Simulation summary

We ran HSE06 on Cu on Ga's site in wurtzite GaN in P63mc (charge -1, spin 1/2, about Cs symmetry, nucleus: Ga with 4 N at 1.90 to 1.96 Å, 3.17 Å from the atom with the most spin, mean of 2 alike) (remark: the isotropic part lacks core polarization) and found that its isotropic hf interaction constant a of ⁶⁹Ga is -5.97 MHz and its axial hyperfine coupling constant b of ⁶⁹Ga (with A∥ = a + 2b) is 0.54 MHz.
We ran HSE06 on an arsenic-on-oxygen substitution (As(O)) in beta-Ga2O3 (charge +2, spin 1/2, on the O site with 3 Ga at a mean 1.91 Å, about C1 symmetry, nucleus: Ga with 3 O at 1.80 to 1.84 Å and 1 As at 2.31 Å, 2.31 Å from the atom with the most spin) (remark: this charge is never the stable one; the isotropic part lacks core polarization) and found that its isotropic hf interaction constant a of ⁶⁹Ga is -53.0 MHz and its axial hyperfine coupling constant b of ⁶⁹Ga (with A∥ = a + 2b) is 1.67 MHz.